DFT results

Task: estimate the r2SCAN+rVV10 result for NaCu4Cd8 (I4/mmm, No. 139).
Answer: net magnetization 0.00 Bohr magnetons per atom

Q: What does GGA-PBEsol give for BaSrZrNbO6 (P4mm, No. 99)?
A: The net magnetization is 0.00 Bohr magnetons per atom.

Q: What does r²SCAN give for La3Mg3Ru2 (C2/m, No. 12)?
A: The net magnetization is 0.00 Bohr magnetons per atom.

Task: estimate the r²SCAN result for CsCuSe4 (P212121, No. 19).
Answer: net magnetization 0.00 Bohr magnetons per atom

Task: estimate the r²SCAN result for ScTaN2 (P4/mmm, No. 123).
Answer: net magnetization 0.00 Bohr magnetons per atom

Q: What does r²SCAN give for Lu2Fe3Al (R-3m, No. 166)?
A: The net magnetization is 0.00 Bohr magnetons per atom.

Task: estimate the r2SCAN+rVV10 result for Sc4Se5S (C2/m, No. 12).
Answer: net magnetization 0.00 Bohr magnetons per atom

Q: What does r²SCAN give for CaSbF5 (Cc, No. 9)?
A: The net magnetization is 0.00 Bohr magnetons per atom.

Q: What does r²SCAN give for Ca24Hf3RuO32 (Pm-3m) (remark: the magnetic order is undecided)?
A: The net magnetization is 0.03 Bohr magnetons per atom.

Task: estimate the r2SCAN+U result for YCu3Cr4O12 (Im-3).
Answer: net magnetization 0.00 Bohr magnetons per atom

Q: What does r²SCAN give for Mg2InSbO6 (R3, No. 146)?
A: The net magnetization is 0.00 Bohr magnetons per atom.

Q: What does LDA give for L12 scandium trialuminide?
A: The net magnetization is 0.00 Bohr magnetons per atom.

Q: What does r²SCAN give for CsPbPS4 (Pnma, No. 62)?
A: The net magnetization is 0.00 Bohr magnetons per atom.

Q: What does r²SCAN give for In6MoO12 (R-3, No. 148)?
A: The net magnetization is 0.00 Bohr magnetons per atom.

Q: What does r²SCAN give for ReOs3 (P63/mmc)?
A: The net magnetization is 0.00 Bohr magnetons per atom.

Q: What does r²SCAN give for Y4GaN3 (P63/mmc, No. 194)?
A: The net magnetization is 0.00 Bohr magnetons per atom.